Calculated properties

compound; space group; system; theory; remark; result
Y2NiO4; #139; -; DFT-PBEsol; -; ΔEf -2.63 eV per atom
BaPbSn2O6; #155; -; SevenNet-l3i5 (machine-learned potential); without LO-TO splitting; highest-frequency Γ mode without LO–TO splitting 684 cm-1
Ga2AlP3; #8; Cm ordered phase, 39% dissimilar pairs; DFT-PBEsol; -; mean atomic volume 20.2 Å^3/atom
TaNb5Mo6; #71; biaxially strained by -1.5% in the (100) plane; DFT-PBEsol; -; "average DOS within approximately ±0.4 eV of the Fermi level 0.660 states/eV per atom; energy relative to the unstrained structure 8.253 meV/atom; mean in-plane stress σ∥ (positive = tensile) -5.196 GPa"
HfS; #194; -; DFT (LDA); -; "average DOS within approximately ±0.2 eV of the Fermi level 0.298 states/eV per atom; average electron speed at the Fermi level 4.995 10⁵ m/s; G_VRH 108.5 GPa; modulus of elasticity (Hill average) 271.5 GPa; elastic modulus C11 265.1 GPa; elastic modulus C12 141.5 GPa"
VZrCN; R3m; +1% uniaxial strain along [0001]; DFT-r2SCAN; -; "average DOS within approximately ±0.2 eV of the Fermi level 0.435 states/eV per atom; average electron speed at the Fermi level 4.066 10⁵ m/s; energy relative to the unstrained structure 1.336 meV/atom; σ_uniaxial (tensile > 0) 4.229 GPa"
VNi3Si2; #187; -; DFT-r2SCAN; -; "lattice parameter along the a axis 4.035 Å; unit-cell edge length c 4.886 Å; theoretical density 6.826 g/cm3; average nearest-neighbor distance 2.366 Å"
Zn2Pb2SSe3; P3m1; -; DFT-HSE06; -; "theoretical density 5.792 g/cm3; average nearest-neighbor distance 2.599 Å; lattice parameter along the a axis 4.117 Å; unit-cell edge length c 15.90 Å; average distance from the Zn site to its 4 nearest neighbors 2.486 Å"
FeNi4Cu2; C2/m; -; OFR2; -; magnetic moment per atom 0.69 Bohr magnetons per atom
BaCdAsF; #129; -0.75% strain applied along the [001] axis; DD-RSH-CAM; -; calculated band gap 1.87 eV
Pd2Co3In3; #189; with the lattice vectors of Pd2Au3In3; MGGAC; -; "spin polarisation in the vicinity of the Fermi level -36.17 %; maximum local spin moment 1.953 μ_B"
Li2CaAsP; #107; -; DFT-r2SCAN; -; mean atomic volume 18.0 Å^3/atom